optB88-vdW//rev-vdW-DF2 run on an adlayer of NH on Co(0001), 0.85 nm² cell (remark: not checked against measurements) finished: ΔE_f per adsorbate at 15.3 nm^-2 vs. NH₃(g) and H₂(g), mean = 0.28 eV, ΔE_f per adsorbate at 16.5 nm^-2 vs. NH₃(g) and H₂(g), mean = 0.43 eV, ΔE_f per adsorbate at 18.8 nm^-2 vs. NH₃(g) and H₂(g), mean = 0.68 eV
RPBE//r2SCAN+rVV10 run on otherwise H-covered Si(001)-2×1, reaction H* + Cl* → HCl(g) (recombinative desorption) at the two atoms of one dimer (Si-H and Ge-Cl), 2.36 nm² cell (remark: r2SCAN+rVV10 missed its lab check on barriers; no saddle was found) finished: forward reaction barrier, E_a,fwd = 1.91 eV
HSE06//r2SCAN+rVV10 run on a rearranged form of hydroxylated hexagonal La2O3(0001), with OH, after adsorbing 1.7 HCl per nm², 1.20 nm² cell (remark: a rebuilt layer, which a real surface needn't reach) finished: shift of the vacuum level from the unmodified surface, relative to the potential deep in the slab = 1.06 eV
HSE06 hybrid DFT run on one F atom replacing one O atom in amorphous In-Ga oxide (In:Ga atomic ratio 3:1), 4-fold O site, pre-defect distances 1.89/1.98 Å to Ga and 2.15/2.45 Å to In (remark: a learned potential made the glass; not checked against measurements; one site in one model) finished: (-1/+1) charge transition level below the CBM = -1.59 eV
r2SCAN molecular dynamics run on clean (110) surface of tungsten, one impact of a neutral 25 eV F atom, normal incidence, aimed 0.1 Å from the topmost W atom, impact parameters 0.10 Å to top-layer W and 1.48 Å to W lying 2.1 Å below the top, slab temperature 0 K, depth measured from the topmost host atom (negative above it) (remark: the pseudopotentials make the closest collision's repulsion too high; one trajectory, not a mean) finished: ΔE_pot at 0.5 fs = -1.88 eV, ΔE_pot at 4.3 fs = -3.31 eV, ΔE_pot at 8 fs = -4.39 eV, ΔE_pot at 12.7 fs = 21.85 eV, ΔE_pot at 13.4 fs = 22.93 eV, ΔE_pot at 18.9 fs = -4.00 eV
HSE06 (partly with r2SCAN force constants) + T-matrix and Boltzmann transport run on diamond-cubic Ge in Fd-3m, Zn on Ge's site, charge -2, no free-carrier scattering, 1e20 defects/cm³, 300 K, relaxation-time approximation (remark: the same calculation in r2SCAN missed its lab check on dopants that give free carriers) finished: ν at 50% cumulative κ_L = 1.3 THz, phonon mean free path at 50% cumulative thermal conductivity = 620 nm
LDA on r2SCAN+rVV10 geometries run on substitutional Er on the Al site at the 180° domain wall lying in the (101̄0) plane of wurtzite AlN, IDB* zigzag wall, q = 0, 93 Å² of wall per defect (remark: not checked against measurements) finished: E_bind (defect–wall, positive when attractive) = 0.050 eV, energy difference between the two domains (absolute value) = 0.000 eV
a collision-limit estimate on r2SCAN-D4//PBE0-D3(BJ) with Lindemann falloff run on gas-phase reaction Zr(N(CH3)2)4 → Zr(N(CH3)2)3(CH3N) + CH3 (remark: not checked against measurements) finished: log k upper limit (base 10, k in s⁻¹) at 300 °C and 100 Pa N₂ = -8.4